DFT results

When K₂Cr₂USe₆ [#12] is calculated with r²SCAN+rVV10, the net spin moment is 0.73 μB/atom.